Simulation summary

A substrate-free layer, 1.82 nm thick, parallel to the (111) plane of IrAl (space group Pm-3m, No. 221) (21-atomic-layer slab, Al termination on both surfaces, 300 K, current ∥ [1-21]) was studied in RPBE on rescaled r2SCAN geometries (remark: not checked against measurements), where its ballistic conductance normalised to width equals 8.95 G₀/nm, its ballistic conductance per unit cross-sectional area equals 0.378 ×10¹⁵ S/m², its ballistic G/A as a fraction of the bulk value equals 1.16 and its conductivity relative to bulk at the same constant relaxation time equals 0.926.